According to r²SCAN shifted to the HSE06 gap, BaCu$_{2}$S$_{2}$ in Fddd has a theoretical absorption onset energy minus bandgap of 0.11 eV, an absorption threshold for vertical transitions at α = 10 μm⁻¹ of 2.63 eV, an optical absorption coefficient for vertical transitions at a wavelength of 589 nm of 0.36 per μm and a limiting efficiency of a 0.5-micrometre-thick solar cell based on the direct absorption spectrum of 18.7 %.
At the r²SCAN+rVV10 shifted to the HSE06 gap level, CeNaSe$_{4}$ in P4/nbm shows a theoretical absorption onset energy minus bandgap of 0.70 eV, an absorption threshold for vertical transitions at α = 10 μm⁻¹ of 2.15 eV, an optical absorption coefficient for vertical transitions at a wavelength of 589 nm of 0.00 per μm and a limiting efficiency of a 0.5-micrometre-thick solar cell based on the direct absorption spectrum of 11.7 %.